Simulation summary

PBEsol predicts that GaP (gallium phosphide) (F-43m) (on the lattice of GaAs) has a nearest-neighbor distance averaged over all atoms of 2.452 Å and a mean distance between the phosphorus site and the 4 closest atoms of 2.452 Å.
LDA gives MoGeO4 (I-4m2) (on the lattice of HfGeO4) a nearest-neighbor distance averaged over all atoms of 1.958 Å and a mean distance between the molybdenum site and the 6 closest atoms of 1.987 Å.
PBE predicts that Hf2PbCaO6 (P4/mmm) (on the lattice of CaPbTi2O6) has a nearest-neighbor distance averaged over all atoms of 2.114 Å and a mean distance between the hafnium site and the 6 closest atoms of 1.964 Å.
PBEsol predicts that Pb2AlNbO6 (P4/mmm) (+3.6% biaxial strain in the (110) plane, other dimensions held) has a nearest-neighbor distance averaged over all atoms of 2.139 Å, a minimum first-shell coordination distance d_min of Al of 2.007 Å and a d_max from Al to its first coordination shell of 2.018 Å.